First-principles data

r2SCAN-L run on RhZr8 (I4/mmm) finished: density of states within about 0.4 eV of the Fermi energy = 1.450 states/eV per atom
r²SCAN run on Hf2InN(11-20) slab (R3m), 4.8-Å-thick slab finished: density of states within about 0.2 eV of the Fermi energy = 0.700 states/eV per atom